Al-doped Σ5 (001) twist grain boundary of fcc Ir, 1.35 solute atoms per nm² by r2SCAN meta-GGA (remark: this method missed its lab check) => segregation energy from its most stable site in bulk Ir (negative if bound) (most stable site) -0.20 eV